First-principles data

1. trigonal Al1 Ba1 O8 P2 (#164): HSE06 hybrid DFT mean density of states in a window of roughly ±0.4 eV centred on E$_{F}$ 0.431 states/eV per atom
2. Pt2Te3 (R-3c): r²SCAN+rVV10+SOC mean density of states in a window of roughly ±0.4 eV centred on E$_{F}$ 0.484 states/eV per atom
3. Ti2Pd9Ge (P4/mmm): HSE06 hybrid DFT mean density of states in a window of roughly ±0.4 eV centred on E$_{F}$ 0.183 states/eV per atom
4. orthorhombic Ga1 Nb4 Se2 Te6 (#44), neutral Te antisite on the Se site (Te$_{\mathrm{Se}}$), 26-atom host supercell: MGGAC (remark: doubtful: the average over energy may be far from the value at the Fermi level itself, and can even change the other way) mean density of states in a window of roughly ±0.4 eV centred on E$_{F}$ 0.426 states/eV per atom
5. trigonal N2 Te1 Zr2 (#164): r²SCAN+SOC mean density of states in a window of roughly ±0.4 eV centred on E$_{F}$ 0.106 states/eV per atom
6. orthorhombic Co12 Nb1 Ta3 (#65), neutral Ta vacancy (V$_{\mathrm{Ta}}$) (site 1 of 2), 32-atom host supercell: DFT (PBEsol) mean density of states in a window of roughly ±0.4 eV centred on E$_{F}$ 1.180 states/eV per atom, spin polarization ratio near the Fermi energy -40.32 %, net spin magnetic moment per cell 17.07 μB, maximum atom-resolved spin moment 1.116 μB
7. Heusler FeCo2Ge (Fm-3m), Mo substituting for Fe, 1 in 8: mBEEF mean density of states in a window of roughly ±0.4 eV centred on E$_{F}$ 0.282 states/eV per atom, spin polarization ratio near the Fermi energy 9.30 %, net spin magnetic moment per cell 46 μB, maximum atom-resolved spin moment 3.099 μB
8. Sc2MoCr (P4mm), neutral Mo vacancy, 32-atom cell: BEEF-vdW mean density of states in a window of roughly ±0.4 eV centred on E$_{F}$ 1.164 states/eV per atom
9. Ba2LaPd4Sn3 (C222), Cs substituting for Ba, 1 in 6: HSE06 hybrid DFT mean density of states in a window of roughly ±0.4 eV centred on E$_{F}$ 0.470 states/eV per atom
10. ScTe (P63/mmc), S substituting for Te (site 2 of 2), 6.25% S: HSE06 hybrid DFT (remark: doubtful: the average over energy may be far from the value at the Fermi level itself, and can even change the other way) mean density of states in a window of roughly ±0.4 eV centred on E$_{F}$ 0.468 states/eV per atom
11. NiSi2 (Fm-3m), Sc substituting for Ni, 1 in 8: HSEsol mean density of states in a window of roughly ±0.4 eV centred on E$_{F}$ 0.242 states/eV per atom
12. cubic Ag1 La1 Mg2 (#216), Y-on-La substitution (Y$_{\mathrm{La}}$), 1 out of 8: HSE06 hybrid DFT mean density of states in a window of roughly ±0.4 eV centred on E$_{F}$ 0.521 states/eV per atom
13. hexagonal B2 In1 Ta3 (#194), Nb-on-Ta substitution (Nb$_{\mathrm{Ta}}$) (3-fold site), 1 out of 18: DFT (PBEsol) mean density of states in a window of roughly ±0.4 eV centred on E$_{F}$ 0.294 states/eV per atom
14. cubic Au1 Pd7 (#225): HSE12s mean density of states in a window of roughly ±0.4 eV centred on E$_{F}$ 1.151 states/eV per atom
15. MgRh2BiO6 (R3), neutral Rh vacancy (site 1 of 2), 40-atom cell: HSEsol (remark: doubtful: the average over energy may be far from the value at the Fermi level itself, and can even change the other way) mean density of states in a window of roughly ±0.4 eV centred on E$_{F}$ 0.106 states/eV per atom
16. CaMnIn4Se8 (R3m), Ga substituting for In (6-fold site), 1 in 8: HSE06 hybrid DFT mean density of states in a window of roughly ±0.4 eV centred on E$_{F}$ 0.062 states/eV per atom, spin polarization ratio near the Fermi energy 92.90 %, maximum atom-resolved spin moment 4.503 μB
17. ThIrSi3 (I4mm): HSE06 hybrid DFT mean density of states in a window of roughly ±0.4 eV centred on E$_{F}$ 0.300 states/eV per atom
18. CaY3 (P63/mmc), Ba substituting for Ca, 1 in 6: DFT (PBEsol) mean density of states in a window of roughly ±0.4 eV centred on E$_{F}$ 1.719 states/eV per atom
19. tetragonal chromium monoboride (#141): r2SCAN meta-GGA mean density of states in a window of roughly ±0.4 eV centred on E$_{F}$ 0.587 states/eV per atom
20. Rh4Co (I4/m), neutral Co-on-Rh antisite, 30-atom cell: BEEF-vdW mean density of states in a window of roughly ±0.4 eV centred on E$_{F}$ 1.431 states/eV per atom, spin polarization ratio near the Fermi energy -4.27 %, net spin magnetic moment per cell 15.58 μB, maximum atom-resolved spin moment 1.720 μB
21. Ba2Pd4ZnAs3 (P-4m2), neutral Zn-on-As antisite (5-fold site), 30-atom cell: HSE06 hybrid DFT mean density of states in a window of roughly ±0.4 eV centred on E$_{F}$ 0.340 states/eV per atom
22. tetragonal Ag1 In3 Ti12 (#123), Cd-on-In substitution (Cd$_{\mathrm{In}}$) (site 2 of 2), 1 out of 6: r²SCAN+SOC mean density of states in a window of roughly ±0.4 eV centred on E$_{F}$ 1.257 states/eV per atom
23. trigonal Ca1 Si4 Sr1 (#164), Cd-on-Ca substitution (Cd$_{\mathrm{Ca}}$), 1 out of 4: M06-SX mean density of states in a window of roughly ±0.4 eV centred on E$_{F}$ 0.146 states/eV per atom
24. cubic B6 Co21 Ge2 (#225), Mn-on-Co substitution (Mn$_{\mathrm{Co}}$) (next to 12 Co), 1 out of 21: DFT (PBEsol) (remark: doubtful) mean density of states in a window of roughly ±0.4 eV centred on E$_{F}$ 1.205 states/eV per atom, spin polarization ratio near the Fermi energy -16.84 %, net spin magnetic moment per cell 12.16 μB, maximum atom-resolved spin moment 1.882 μB